First-principles data

Mn2STe [P21/m], -1.6% uniaxial strain along [001]; SevenNet-0 (machine-learned potential); strain energy E_s 1.012 meV/atom; axial stress under uniaxial loading (tensile positive) -1.014 GPa
ScIn2GaO6 [R3], +2.4% biaxial strain in the (0001) plane; PBE; strain energy E_s 13.17 meV/atom; mean in-plane stress σ_∥ (positive = tensile) 7.521 GPa
AlBN2 [P3m1], -3% biaxial strain in the (0001) plane; PBEsol; strain energy E_s 27.84 meV/atom; mean in-plane stress σ_∥ (positive = tensile) -19.04 GPa
Zn2CdO3 [Cmc21], +3% biaxial strain in the (001) plane; PET-OMat-S+D3(BJ) (machine-learned potential); strain energy E_s 11.38 meV/atom; mean in-plane stress σ_∥ (positive = tensile) 4.332 GPa
ideal beta-cristobalite GeO2, +2% biaxial strain in the (110) plane; PBEsol (remark: doubtful); strain energy E_s 8.870 meV/atom
Ge5SiN8 [R-3m], -1.2% uniaxial strain along [1-100]; r2SCAN; strain energy E_s 2.264 meV/atom; axial stress under uniaxial loading (tensile positive) -5.927 GPa
In2PSb [P-4m2], +3.6% shear strain between [100] and [001]; r2SCAN; strain energy E_s 4.087 meV/atom; tangential stress 1.211 GPa
ZrTi3N4 [C2/m], +2% biaxial strain in the (010) plane; MACE-MPA-0 (machine-learned potential); strain energy E_s 10.69 meV/atom; mean in-plane stress σ_∥ (positive = tensile) 8.082 GPa
cubic perovskite KTaO3, -1.5% uniaxial strain along [111]; rVV10; strain energy E_s 2.406 meV/atom; axial stress under uniaxial loading (tensile positive) -3.826 GPa
SiC [P63mc], +0.5% biaxial strain in the (0001) plane; PET-OMat-S (machine-learned potential); strain energy E_s 0.928 meV/atom; mean in-plane stress σ_∥ (positive = tensile) 2.803 GPa
WMoNi2 [Pmm2], +1.6% biaxial strain in the (100) plane, other dimensions held; PET-OMat-S (machine-learned potential); strain energy E_s 10.66 meV/atom; mean in-plane stress σ_∥ (positive = tensile) 7.985 GPa
WFeCu2Sb2 [P4mm], +1.5% uniaxial strain along [110]; PET-OMat-S (machine-learned potential); strain energy E_s 1.719 meV/atom; axial stress under uniaxial loading (tensile positive) 2.238 GPa
Zr2VRu3Si3 [Amm2], -1.5% uniaxial strain along [100]; PET-OMat-S (machine-learned potential); strain energy E_s 1.781 meV/atom; axial stress under uniaxial loading (tensile positive) -2.475 GPa
TaSnS4, sheet, +3% biaxial strain in its plane; PET-MAD-S 1.6 (machine-learned potential); strain energy E_s 16.74 meV/atom; mean in-plane 2D stress (positive = tensile) 2.329 N/m
ZrS2, sheet, +3% biaxial strain in its plane; PET-OMat-S+D3(BJ) (machine-learned potential); strain energy E_s 21.31 meV/atom; mean in-plane 2D stress (positive = tensile) 3.043 N/m
LaCrO3 [R-3c], +1.5% uniaxial strain along [0001]; MACE-MPA-0 (machine-learned potential); strain energy E_s 1.528 meV/atom; axial stress under uniaxial loading (tensile positive) 2.661 GPa
Nb6Fe7 μ phase, +1% biaxial strain in the (0001) plane; SevenNet-l3i5 (machine-learned potential); strain energy E_s 2.318 meV/atom; mean in-plane stress σ_∥ (positive = tensile) 2.562 GPa
Cs2AlGaS4 [C2], -1.2% biaxial strain in the (001) plane; PET-OMat-S (machine-learned potential); strain energy E_s 0.726 meV/atom; mean in-plane stress σ_∥ (positive = tensile) -0.307 GPa
Ti2Si3C5 [P3m1], +2.4% uniaxial strain along [1-100]; MACE-MPA-0 (machine-learned potential); strain energy E_s 5.568 meV/atom; axial stress under uniaxial loading (tensile positive) 6.397 GPa
antifluorite K2Se [Fm-3m], -1.5% biaxial strain in the (001) plane; PBEsol; strain energy E_s 1.871 meV/atom; mean in-plane stress σ_∥ (positive = tensile) -0.525 GPa
SnSi2Ge3 [P3m1], -0.5% uniaxial strain along [1-100]; GFN1-xTB (tight binding); strain energy E_s 0.188 meV/atom; axial stress under uniaxial loading (tensile positive) -0.367 GPa
HfTi2Nb2N5 [R3m], -2% uniaxial strain along [0001]; MACE-MPA-0 (machine-learned potential); strain energy E_s 2.962 meV/atom; axial stress under uniaxial loading (tensile positive) -4.497 GPa
TaNb3As2P2 [Cm], +2.25% biaxial strain in the (010) plane; PBEsol; strain energy E_s 13.55 meV/atom; mean in-plane stress σ_∥ (positive = tensile) 6.216 GPa
TaMo3Se8 [P-6m2], -0.8% biaxial strain in the (0001) plane; PBE+D3(BJ); strain energy E_s 1.950 meV/atom; mean in-plane stress σ_∥ (positive = tensile) -1.768 GPa